According to DFT (LDA), a (10-10) slab of Pb₂Sn₂S₃Se (space group R-3m) (4.8 Å thick film) has an electron affinity of 4.50 eV.
According to r2SCAN+rVV10, a free-standing 2D crystal of CoSb₂O₃Br₂ (space group P-1) (2-layer-thick film) (remark: not the ground state) has an electron affinity of 4.00 eV.
At the DFT (r2SCAN) level, a (010) slab of Pb₂Sn₂SeTe₃ (space group C2/m) (11.1 Å thick film) shows an electron affinity of 4.22 eV.
At the HISS level, a (0001) slab of trigonal bismuth(III) fluoride (7.2 Å thick film) shows an electron affinity of 3.08 eV.
At the DFT (PBEsol) level, the (100) surface of RbKSb2S4 (space group C2) (11.4 Å film) shows an electron affinity of 3.14 eV.
At the hybrid DFT (HSE06) level, a (110) slab of rubidium lithium oxide (RbLiO) (space group Pnma) (9.2 Å thick film) shows an electron affinity of 0.88 eV.
At the r2SCAN+rVV10 level, a (0001) slab of magnesium nickel oxide (MgNiO₃) (space group R-3) (18.0 Å thick film) shows an electron affinity of 6.53 eV.
According to DFT (LDA), a (100) slab of ordered HgSe₀.₂Te₀.₈ (space group I-4) (5.1 Å thick film) has an electron affinity of 3.63 eV.
At the DFT (PBEsol) level, a (100) slab of Sr₃V₂O₈ (strontium orthovanadate) (space group C2) (13.1 Å thick film) shows an electron affinity of 2.58 eV.
At the PBEsol+D3(BJ) level, a (110) slab of Cs₂Zn₂STe₂ (space group C2/m) (8.2 Å thick film) shows an electron affinity of 1.73 eV.
At the vdW-DF2 level, a free-standing 2D crystal of tantalum tungsten rhenium sulfide (TaWReS₆) (space group Cm) (3-layer-thick film) (remark: doubtful) shows an electron affinity of 5.09 eV.
According to DFT (PBEsol), the (001) surface of Na3BrI2 (space group Immm) (13.3 Å film) has an electron affinity of 2.61 eV.
According to DFT (r2SCAN), a (100) slab of InAlAsSb (space group Pmn2₁) (19.5 Å thick film) has an electron affinity of 3.86 eV.
According to HSEsol+SOC, a (010) slab of AgBi₂S₃F (space group P2₁/m) (7.9 Å thick film) has an electron affinity of 4.25 eV.
According to HISS+SOC, a selenium-for-tellurium substitution in a sheet of WTe₂ (tungsten(IV) telluride) (Se doping level: 12.5%) (remark: doubtful) has an electron affinity of 3.62 eV.
At the r2SCAN+rVV10 level, a (010) slab of Cu₂ZnSiO₄ (space group C2/m) (4.2 Å thick film) shows an electron affinity of 4.26 eV.
At the HISS level, the (100) surface of SrTcO3 (space group C2/m) (6.1 Å film) shows an electron affinity of 2.07 eV.
According to r2SCAN+D3(BJ)-ATM, the (11-20) surface of Ga2BP3 (space group P3m1) (3.6 Å film) has an electron affinity of 3.84 eV.
According to LDA+U+SOC, a (11-20) slab of gadolinium thallium selenide (GdTlSe₂) (space group R-3m) (4.1 Å thick film) has an electron affinity of 3.52 eV.
According to DFT (PBEsol), a (100) slab of cadmium mercury sulfide (CdHg₂S₃) (space group Imm2) (4.1 Å thick film) has an electron affinity of 4.19 eV.
According to HSEsol, a (001) slab of potassium magnesium hydride (K₂MgH₄) (space group I4/mmm) (6.7 Å thick film) has an electron affinity of 0.63 eV.
According to DFT (PBEsol), the (11-20) surface of AgF2H (space group R-3m) (9.2 Å film) has an electron affinity of 4.10 eV.
According to hybrid DFT (HSE06), a (110) slab of Tl₂TeCl₂Br₄ (space group C2/m) (11.9 Å thick film) has an electron affinity of 3.88 eV.
According to r2SCAN+rVV10, a sheet of ZnMoF6 (space group C2/m) (2 layers) has an electron affinity of 6.05 eV.
According to WC, a (100) slab of Pb₄SnSe₂Te₃ (space group I4mm) (6.7 Å thick film) has an electron affinity of 3.98 eV.
At the rev-vdW-DF2 level, the (11-20) surface of CaHgBr2 (space group R-3m) (6.2 Å film) shows an electron affinity of 2.72 eV.
At the DFT (r2SCAN) level, the (010) surface of CuGa2AsSe2 (space group Cmc21) (3.4 Å film) shows an electron affinity of 3.47 eV.
According to hybrid DFT (HSE06), the (11-20) surface of SrHOI (space group P63mc) (8.4 Å film) has an electron affinity of 1.75 eV.
At the DFT (LDA) level, a (010) slab of strontium tantalum fluoride (SrTaF₇) (space group P2₁/m) (10.8 Å thick film) shows an electron affinity of 4.42 eV.
According to optB88-vdW, a (11-20) slab of strontium palladium fluoride (SrPdF₆) (space group R-3m) (3.6 Å thick film) has an electron affinity of 6.00 eV.
According to DFT (r2SCAN), a (100) slab of AgZnAsO₄ (space group I-4) (5.0 Å thick film) has an electron affinity of 3.91 eV.
According to DFT (r2SCAN), the (101) surface of Zn2SiO4 (space group I-42m) (8.1 Å film) has an electron affinity of 3.92 eV.